Simulation summary

| formula | symmetry | theory | remark | calculated VBM–CBM gap [eV] | experiment |
|---|---|---|---|---|---|
| NaCuTe2 | P21/c | r2SCAN+rVV10 | - | 0.2 | - |
| monoclinic Ca$_8$Mn$_{15}$NiSb$_{16}$ | Cm | hybrid DFT (HSE06) | - | 0.0 | - |
| Sr7MgTa16O48 | Cm | r2SCANh | - | 4.8 | - |
| CdAl4As4S | R3m | r2SCANh | - | 2.4 | - |
| beta-BaCu$_2$S$_2$ | - | hybrid DFT (HSE06) | - | 1.4 | BaCu2S2 (phase not stated): band gap 2.3 eV |
| TbO(NO3) | Aem2 | hybrid DFT (HSE06) | 4f levels left out | 4.7 | - |
| Zn4Te3Se | P-43m | DD-r2SCANH with spin-orbit coupling | - | 2.0 | - |
| normal spinel In$_2$MgS$_4$ | - | HSE06 with spin-orbit coupling | - | 2.7 | - |